First-principles data

[PET-MAD-S 1.6 (machine-learned potential)] orthorhombic Al9Nb2Ti (Fmmm): shear modulus (Hill average) = 95.08 GPa, Young's modulus (Hill average) = 223.5 GPa, Poisson's ratio (Hill average) = 0.175, longitudinal speed of sound in a polycrystal = 7.583 km/s, transverse speed of sound in a polycrystal = 4.758 km/s, elastic Debye temperature = 622.9 K
[HSE06] orthorhombic Ti5Si (Cmmm): formation energy = -0.28 eV/atom
[HSE06] tetragonal Al2In2ScZr3 (I4mm): density of states within about 0.4 eV of the Fermi level = 0.541 states/eV per atom, shear modulus (Hill average) = 59.41 GPa, Young's modulus (Hill average) = 148.1 GPa, highest zone-centre vibration of the computed cell = 315.8 cm⁻¹, energy of mixing from Zr2InAl and Sc2InAl in the P4/mmm structure = 11.06 meV/atom, Poisson's ratio (Hill average) = 0.246
[HISS+SOC] orthorhombic MoTa2ZrB4 (Pmm2): density of states within about 0.2 eV of the Fermi level = 0.164 states/eV per atom
[PBEsol] rhombohedral SnBaTe2 (R-3m): hole mass (harmonic mean over directions) = 0.311 m_e, shear modulus (Hill average) = 20.06 GPa, Young's modulus (Hill average) = 51.18 GPa, elastic constant C11 = 61.33 GPa, elastic constant C12 = 17.42 GPa
[PBEsol] MgZnSi2P4 (I-4), on the lattice of CdZnSi2P4: calculated band gap = 1.27 eV
[r2SCAN+rVV10] orthorhombic Mg3BeSe2Te2 (Pmm2): formation energy = -1.03 eV/atom
[r²SCAN] TaVNi6 (Cmmm), +2% uniaxial strain along [100]: lowest optical phonon at the zone centre (negative if imaginary) = 111.1 cm⁻¹
[optPBE-vdW] trigonal Sn3TiS5Se3 (P3m1): hole mass (harmonic mean over directions) = 0.294 m_e
[PBEsol] orthorhombic tridymite (SiO2) (C2221), -1% axial strain in the [001] direction: energy relative to the unstrained cell = 0.196 meV/atom, uniaxial stress, positive in tension = -0.422 GPa
[PBEsol] VPbO2 (R-3m), -2% uniaxial strain along [11-20] (remark: without LO-TO splitting): highest zone-center phonon frequency = 485 cm-1
[HSE06] hexagonal Ag3Ti (P63/mmc), -2% (0001) biaxial strain: calculated band gap = 0.00 eV